At the DFT-PBEsol level, wurtzite SiGe in P63mc shows an energy relative to the I-4m2 structure of -197.5 meV/atom.
According to DFT-PBEsol, α-cristobalite SiO2 has an energy relative to the I-4m2 structure of -25.22 meV/atom.